Calculated properties

Task: estimate the revTPSS result for TaNb3N4 (Imm2) (remark: doubtful: it includes the strain energy of another functional's geometry).
Answer: formation energy from the elements -1.2 eV atom⁻¹

Task: estimate the HSE result for Ta5NbMo6 (Immm, #71) (remark: doubtful: it includes the strain energy of another functional's geometry).
Answer: formation energy from the elements -0.2 eV atom⁻¹

Task: estimate the HSE result for Mg4SnTe5 (Imm2, #44).
Answer: formation energy from the elements -0.8 eV atom⁻¹

Task: estimate the GGA-PBEsol result for Ti3NiAl6 (Amm2, #38).
Answer: formation energy from the elements -0.3 eV atom⁻¹

Q: What does HSE give for Ba3SrSi8 (P-3m1) (remark: doubtful: it includes the strain energy of another functional's geometry)?
A: The formation energy from the elements is -0.4 eV atom⁻¹.

Q: What does HSE give for LaCuS2 (P3m1, #156)?
A: The formation energy from the elements is -1.6 eV atom⁻¹.

Task: estimate the GGA-PBEsol result for KRbAg2O4 (Amm2, #38).
Answer: formation energy from the elements -0.8 eV atom⁻¹

Task: estimate the PET-OMat-S (machine-learned potential) result for Hf2ScRh2In3 (Ama2, #40).
Answer: formation energy from the elements -0.6 eV atom⁻¹